First-principles data

Task: estimate the r2SCAN result for tetragonal AgCsHg3O4 (space group P-42m) (species: H2O).
Answer: energy liberated on incorporation of H2O 1.05 eV per molecule and first-step H2O uptake by mass 3.0 %